Computed values

Ba2Zn4Ga3Si in P-4m2, V_{Ga}⁰ (4-fold site), 30-atom cell; HSE; density of states within about 0.4 eV of the Fermi level: 0.364 states/eV per atom
CoIrAl2O8 in Immm; r²SCAN; density of states within about 0.4 eV of the Fermi level: 0.286 states/eV per atom; spin polarisation near the Fermi level: 10.84 %; shear modulus (Hill average): 129.1 GPa; Young's modulus (Hill average): 329.2 GPa; largest spin moment on one atom: 0.716 μB; energy of mixing from IrAlO4 and CoAlO4 in the Cmmm structure: -40.03 meV/atom